Computed values

Formula & Theory & Remark & Formation energy [eV/atom] \\
\hline
a-Si21.8Al9La3.4Ta3.4O45.5N16.8 & r²SCAN & a learned potential made the glass & -2.472 \\
a-Si33.2Ta3.7O37.8N25.2 & r²SCAN & a learned potential made the glass & -2.039 \\
a-Al-Si-Y-Sc-O (cation ratio Al:Si:Y:Sc = 75:10:10:5) & r²SCAN & a learned potential made the glass & -3.208 \\
a-Mg22.1Si19.6O51.8N6.4 & r²SCAN & a learned potential made the glass & -2.703 \\